We ran PBE on NaMgBO3 (C2/c, No. 15) (-0.5% uniaxial strain along [100]) (remark: without LO-TO splitting) and found that its highest optical phonon frequency at Γ is 1224 cm^-1.